Computed values

According to r2SCAN meta-GGA, MoCoN2 in P6_3/mmc has a maximum magnetic moment on an individual atom of 2.26 μ_B, a volume magnetization μ0M of 0.00 T and an energy change from FM to the most stable non-FM ordering of -79 meV per magnetic atom.